DFT results

Q: What does r2SCAN on HSE06 geometries give for Ba on Zr's site in monoclinic ZrO2 (space group P21/c) (charge -1, spin 1/2, about C1 symmetry, nucleus: Zr with 7 O at 1.99 to 2.36 Å, 2.29 Å from the atom with the most spin) (remark: this charge is never the stable one; the isotropic part is numerically unsure by about 3 MHz; the isotropic part lacks core polarization; in a test radical the isotropic part was over 25% off the all-electron value)?
A: The isotropic component of the ⁹¹Zr hyperfine tensor is 11.4 MHz.

Task: estimate the PBEsol on HSE06 geometries result for sulfur replacing oxygen in HfZrO4 (space group Pc) (polar orthorhombic phase, Hf and Zr in alternate (001) planes, charge +1, spin 1/2, on the O site with 2 Hf and 1 Zr at a mean 2.11 Å, about C1 symmetry, nucleus: Zr with 6 O at 2.03 to 2.35 Å and 1 S at 2.50 Å, 2.5 Å from the atom with the most spin) (remark: this charge is never the stable one; the isotropic part is numerically unsure by about 3 MHz; the isotropic part lacks core polarization).
Answer: isotropic component of the ⁹¹Zr hyperfine tensor 5.56 MHz